r2SCAN+rVV10 run on a free-standing (-111) film of 5 cation layers cut from monoclinic (P21/c) Hf0.5Zr0.5O2, Hf and Zr in alternate planes, with 3 H2O taken up on each face per 44 Å² cell (remark: not checked against measurements) finished: average cation Bader charge in cation layer 1 from the surface (averaged over both surfaces) = 2.67 e, average cation Bader charge in cation layer 2 from the surface (averaged over both surfaces) = 2.67 e, average cation Bader charge in cation layer 3 from the surface (averaged over both surfaces) = 2.67 e